Simulation summary

Formula, Space group, Functional, Remark, Result
cesium lithium zinc oxide (CsLiZnO2), I-4m2, PBEsol, doubtful, harmonic mean of the directional hole effective masses 2.066 m₀
Sn2Ge2STe3, Pm, r2SCAN+rVV10, -, harmonic mean of the directional hole effective masses 0.618 m₀; max. Γ phonon freq. (computed cell) 260.0 cm-1